Simulation summary

vacuum-separated HfO2 (001) slab containing 6 cation planes and constructed from the non-centrosymmetric orthorhombic structure (space group Pca2_1), polar axis c, 1×2 cell, with 2 × (OH⁻ added on the positive face and H⁺ added on the negative face), doped with 1 Al for Hf and 1 F for O per 52 Å² cell, dopants in the outermost cation layer at the polarization's positive face by r2SCAN+rVV10 (remark: not checked against measurements) -> avg. effective CN of Al 4.9, ⟨d_bond⟩ of Al 1.847 Å, mean QTAIM charge of Al 2.50 e, mean number of cations bound to F 2, ⟨d_bond⟩ of F 2.000 Å, mean QTAIM charge of F -0.84 e
vacuum-separated ZrO2 (100) slab containing 6 cation planes and constructed from the non-centrosymmetric orthorhombic structure (space group Pca2_1), polar axis c, 1×2 cell, bare, doped with 1 Al for Zr and 1 interstitial H per 51 Å² cell, dopants in the outermost cation layer by r2SCAN+rVV10 (remark: not checked against measurements; the doped film is only metastable) -> avg. effective CN of Al 3.9, ⟨d_bond⟩ of Al 1.773 Å, mean QTAIM charge of Al 2.47 e, minimum separation d_min between aluminum and hydrogen atoms 3.82 Å, average change in bond vectors far from the dopants 0.02 Å